According to DD-PBE0 on HSE06 geometries, a H interstitial defect in w-aluminum nitride (charge 0, spin 1/2, about C3v symmetry, nucleus: H with 3 Al at 1.97 Å and 3 N at 2.10 to 2.11 Å, part of the defect and with the most spin) (remark: this charge is never the stable one) has a ¹H Fermi contact coupling of 1154 MHz, a ¹H dipolar hyperfine coupling T (A∥ = a_iso + 2T) of 0.06 MHz and a Voronoi atomic spin population ρ of 0.540 electrons.
According to B2GP-PLYP-D3(BJ)//ωB97X-D3(BJ), gaseous InMe(hfac) (name: (hexafluoroacetylacetonato)(methyl)indium) (remark: not checked against measurements) has a vertical ionization energy of 7.85 eV, an AIE of 6.67 eV, an EA_vert of 1.69 eV, an adiabatic electron affinity of 2.35 eV and an anion vertical detachment energy of 2.88 eV.
At the r²SCAN+rVV10 level, anatase-type TiO2 with Zr occupying 1 of the Ti sites in 8 formula units ((101) film at -2% biaxial strain, space group Cm, the ideal anatase cell's axes) (remark: not checked against measurements) shows a lattice constant a of 3.843 Å, a b of 3.725 Å, a unit-cell edge length c of 9.636 Å, a V per formula unit of 34.46 Å3 and a max. cell-angle deviation from 90° of 2.6 °.
According to rev-vdW-DF2, the formation of BH* and hfac* from BHOC(CF3)(CHC(CF3)(O))* on the (0001) facet of Ru (hfac: hexafluoroacetylacetonate) (remark: not checked against measurements) has a reaction energy for separately adsorbed reactants and products of 0.56 eV.